Simulation summary

C54 titanium digermanide(100), 6.2 Å film; revPBE (remark: doubtful: it includes the strain energy of another functional's geometry); surface energy: 1.37 J/m2
PdSn(010) in Pnma, 4.0 Å film; PET-MAD-S 1.6 (machine-learned potential); surface energy: 0.91 J/m2